compound & case & functional & remark & result \\
\hline
gaseous RhF4 & 10 Pa in 100 Pa of N2 & unimolecular rate theory on PBE0-D3(BJ) & the same calculation in ωB97M-V missed its lab check on main-group rates & common logarithm of the upper bound to the total one-step unimolecular thermal decomposition rate in s⁻¹ at 100 °C -21.8; common logarithm of the upper bound to the total one-step unimolecular thermal decomposition rate in s⁻¹ at 200 °C -14.3; common logarithm of the upper bound to the total one-step unimolecular thermal decomposition rate in s⁻¹ at 300 °C -9.5; common logarithm of the upper bound to the total one-step unimolecular thermal decomposition rate in s⁻¹ at 400 °C -6.3; lower bound on decomposition temperature T_dec, defined by a total one-step unimolecular rate of 0.01 s⁻¹ 610 °C \\
gaseous Co(iPr-dad)2 & 10 Pa in 100 Pa of N2, iPr-dad: 1,4-diisopropyl-1,4-diazabutadiene & unimolecular rate theory on r2SCAN-D4//PBE0-D3(BJ) & the same calculation in ωB97M-V missed its lab check on main-group rates; faster routes may be missing & common logarithm of the upper bound to the total one-step unimolecular thermal decomposition rate in s⁻¹ at 100 °C -8.2; common logarithm of the upper bound to the total one-step unimolecular thermal decomposition rate in s⁻¹ at 200 °C -2.3; common logarithm of the upper bound to the total one-step unimolecular thermal decomposition rate in s⁻¹ at 300 °C 1.6; common logarithm of the upper bound to the total one-step unimolecular thermal decomposition rate in s⁻¹ at 400 °C 4.3; lower bound on decomposition temperature T_dec, defined by a total one-step unimolecular rate of 0.01 s⁻¹ 205 °C \\
gaseous HfCpCl3 & 10 Pa in 100 Pa of N2 & unimolecular rate theory on ωB97M-V//PBE0-D3(BJ) & this method missed its lab check on main-group rates & common logarithm of the upper bound to the total one-step unimolecular thermal decomposition rate in s⁻¹ at 100 °C -40.1; common logarithm of the upper bound to the total one-step unimolecular thermal decomposition rate in s⁻¹ at 200 °C -27.3; common logarithm of the upper bound to the total one-step unimolecular thermal decomposition rate in s⁻¹ at 300 °C -18.9; common logarithm of the upper bound to the total one-step unimolecular thermal decomposition rate in s⁻¹ at 400 °C -13.1; lower bound on decomposition temperature T_dec, defined by a total one-step unimolecular rate of 0.01 s⁻¹ 735 °C \\
gaseous WOCl4 & 10 Pa in 100 Pa of N2 & unimolecular rate theory on ωB97M-V//PBE0-D3(BJ) & this method missed its lab check on main-group rates & common logarithm of the upper bound to the total one-step unimolecular thermal decomposition rate in s⁻¹ at 100 °C -19.5; common logarithm of the upper bound to the total one-step unimolecular thermal decomposition rate in s⁻¹ at 200 °C -11.9; common logarithm of the upper bound to the total one-step unimolecular thermal decomposition rate in s⁻¹ at 300 °C -7.3; common logarithm of the upper bound to the total one-step unimolecular thermal decomposition rate in s⁻¹ at 400 °C -4.2; lower bound on decomposition temperature T_dec, defined by a total one-step unimolecular rate of 0.01 s⁻¹ 500 °C \\
gaseous AlBrI2 & 10 Pa in 100 Pa of N2 & unimolecular rate theory on PBE0-D3(BJ) & the same calculation in ωB97M-V missed its lab check on main-group rates & common logarithm of the upper bound to the total one-step unimolecular thermal decomposition rate in s⁻¹ at 100 °C -30.1; common logarithm of the upper bound to the total one-step unimolecular thermal decomposition rate in s⁻¹ at 200 °C -21.2; common logarithm of the upper bound to the total one-step unimolecular thermal decomposition rate in s⁻¹ at 300 °C -15.5; common logarithm of the upper bound to the total one-step unimolecular thermal decomposition rate in s⁻¹ at 400 °C -11.5 \\
gaseous MoOI2 & 10 Pa in 100 Pa of N2 & unimolecular rate theory on ωB97M(2)//PBE0-D3(BJ) & the same calculation in ωB97M-V missed its lab check on main-group rates & common logarithm of the upper bound to the total one-step unimolecular thermal decomposition rate in s⁻¹ at 100 °C -29.4; common logarithm of the upper bound to the total one-step unimolecular thermal decomposition rate in s⁻¹ at 200 °C -20.6; common logarithm of the upper bound to the total one-step unimolecular thermal decomposition rate in s⁻¹ at 300 °C -15.0; common logarithm of the upper bound to the total one-step unimolecular thermal decomposition rate in s⁻¹ at 400 °C -11.1 \\
gaseous SiI3N(CH3)2 & 10 Pa in 100 Pa of N2 & unimolecular rate theory on CCSD(T)//PBE0-D3(BJ) & the same calculation in ωB97M-V missed its lab check on main-group rates & common logarithm of the upper bound to the total one-step unimolecular thermal decomposition rate in s⁻¹ at 100 °C -22.7; common logarithm of the upper bound to the total one-step unimolecular thermal decomposition rate in s⁻¹ at 200 °C -14.2; common logarithm of the upper bound to the total one-step unimolecular thermal decomposition rate in s⁻¹ at 300 °C -8.7; common logarithm of the upper bound to the total one-step unimolecular thermal decomposition rate in s⁻¹ at 400 °C -4.9; lower bound on decomposition temperature T_dec, defined by a total one-step unimolecular rate of 0.01 s⁻¹ 500 °C \\
gaseous CHCCHCO & 10 Pa in 100 Pa of N2 & unimolecular rate theory on CCSD(T)//PBE0-D3(BJ) & the same calculation in ωB97M-V missed its lab check on main-group rates; faster routes may be missing; the fastest channel needs a change of spin, so may be far slower & common logarithm of the upper bound to the total one-step unimolecular thermal decomposition rate in s⁻¹ at 100 °C -13.9; common logarithm of the upper bound to the total one-step unimolecular thermal decomposition rate in s⁻¹ at 200 °C -8.0; common logarithm of the upper bound to the total one-step unimolecular thermal decomposition rate in s⁻¹ at 300 °C -4.3; common logarithm of the upper bound to the total one-step unimolecular thermal decomposition rate in s⁻¹ at 400 °C -1.8; lower bound on decomposition temperature T_dec, defined by a total one-step unimolecular rate of 0.01 s⁻¹ 390 °C \\